hexagonal CaPt3B2 (space group P6/mmm) | SevenNet-l3i5 (machine-learned potential) | bulk modulus 176 GPa
tetragonal Ni2CuAl (space group P4/mmm) | HSE06 | bulk modulus 175 GPa